{"formula": "Ru8Si9Ge3", "sg": "#5", "xc": "PET-MAD-S 1.6 (machine-learned potential)", "Debye temperature derived from elastic moduli [K]": 478.6}
{"formula": "Al5As3Sb2", "sg": "#8", "xc": "PET-OMat-S+D3(BJ) (machine-learned potential)", "Debye temperature derived from elastic moduli [K]": 332.7}